{"formula": "CdRb₂GeS₄", "sg": "I4̄, #82", "xc": "HSE", "lowest Γ-point phonon frequency excluding acoustic modes (imaginary reported as negative) [cm^-1]": 46.29}
{"formula": "SbSeCl", "sg": "C2/m", "case": "+2% biaxial strain in the (100) plane", "xc": "r2SCAN+D3(BJ)", "lowest Γ-point phonon frequency excluding acoustic modes (imaginary reported as negative) [cm^-1]": -40.64}
{"formula": "CaSr₂O₃", "sg": "P3̄m1, #164", "case": "+0.5% biaxial strain parallel to (0001)", "xc": "GGA-PBEsol", "lowest Γ-point phonon frequency excluding acoustic modes (imaginary reported as negative) [cm^-1]": 98.48, "directionally averaged lattice thermal conductivity κ_L at 300 K [W/m·K]": 6.484, "lattice thermal conductivity perpendicular to the c axis at 300 K [W/m·K]": 6.500, "κ_L,c(300 K) [W/m·K]": 6.453, "directionally averaged lattice thermal conductivity at 300 K without isotope scattering [W/m·K]": 6.505}
{"formula": "AlAuNiZr", "sg": "P3̄m1, #164", "xc": "EAM (force field)", "lowest Γ-point phonon frequency excluding acoustic modes (imaginary reported as negative) [cm^-1]": 65.27}
{"formula": "Ga₂InBSb₃P", "sg": "Cm, #8", "case": "fixed InGa₂BAs₃P cell", "xc": "r²SCAN", "lowest Γ-point phonon frequency excluding acoustic modes (imaginary reported as negative) [cm^-1]": -50.76}
{"formula": "Ga3AlP2Sb2", "sg": "Cmm2", "case": "+1.5% uniaxial strain along [001]", "xc": "HSE", "lowest Γ-point phonon frequency excluding acoustic modes (imaginary reported as negative) [cm^-1]": 72.15}
{"formula": "potassium iodate", "sg": "Pmn2₁, #31", "xc": "GGA-PBEsol", "lowest Γ-point phonon frequency excluding acoustic modes (imaginary reported as negative) [cm^-1]": -64.64}
{"formula": "awaruite (FeNi₃)", "case": "under uniaxial strain of -1% in the [110] direction", "xc": "SevenNet-0 (machine-learned potential)", "lowest Γ-point phonon frequency excluding acoustic modes (imaginary reported as negative) [cm^-1]": 191.6}
{"formula": "TiHfSe₃Te", "sg": "P3m1, #156", "xc": "rVV10", "lowest Γ-point phonon frequency excluding acoustic modes (imaginary reported as negative) [cm^-1]": 24.90}
{"formula": "TlSrLiCl₆", "sg": "P312, #149", "xc": "GGA-PBEsol", "lowest Γ-point phonon frequency excluding acoustic modes (imaginary reported as negative) [cm^-1]": 11.68, "ε_∞ (isotropic average)": 3.477, "n_∞ (orientational average)": 1.865}
{"formula": "MgPb₂N₆C₆O₆", "sg": "R3̄, #148", "xc": "MACE-MPA-0 (machine-learned potential)", "lowest Γ-point phonon frequency excluding acoustic modes (imaginary reported as negative) [cm^-1]": 39.23}
{"formula": "Al₂GaY", "sg": "P4/mmm, #123", "xc": "GGA-PBEsol", "lowest Γ-point phonon frequency excluding acoustic modes (imaginary reported as negative) [cm^-1]": 105.5, "300 K lattice-scattering resistivity in the basal plane [uOhm cm]": 11.83, "phonon-limited electrical resistivity ρ_c at 300 K [uOhm cm]": 10.75, "dimensionless electron–phonon coupling λ_el-ph": 0.396, "mean free path of electrons at 300 K [nm]": 11.17}